{"formula": "Mg2GeO4(0 0 1)", "sg": "Fddd, #70", "case": "13.5 Å film", "xc": "DFT-PBEsol", "ionization potential (IP) [eV]": 6.78}
{"formula": "La3B2N4", "sg": "Immm", "case": "F substituting for N, 1 in 16", "xc": "BEEF-vdW", "remark": "doubtful: it includes the strain energy of another functional's geometry", "energy of substitution [eV]": -2.15}
{"formula": "paramontroseite VO2", "sg": "Pnma", "xc": "DFT-PBEsol", "computed electronic band gap [eV]": 0.00, "experimental value": "VO2 (P21/c): band gap = 0.6 eV"}
{"formula": "GeHfO3", "sg": "R3m, #160", "xc": "DFT-HSE06", "computed max. energy gap near EF [eV]": 4.751, "computed energy separation between the highest filled and lowest empty states [eV]": 4.751}